We ran HSE06-D3(BJ)//r2SCAN+rVV10 on tris(dimethylamino)silane adsorbed on amorphous SiO2 with 4.1 OH per nm² (1.45 nm² cell) (remark: not checked against measurements; one patch of a glass that a learned potential made; the slab has a lower form) and found that its molecular adsorption energy (negative if bound) is -1.34 eV.
When butanethiol adsorbed on F/NH-terminated amorphous Si3N4 (4.3 F nm⁻², 4.3 NH nm⁻²) (in-plane cell area 1.16 nm²) is calculated with r2SCAN+rVV10 (remark: not checked against measurements; one patch of a glass that a learned potential made; the slab has a lower form), the molecular adsorption energy (negative if bound) is -0.70 eV.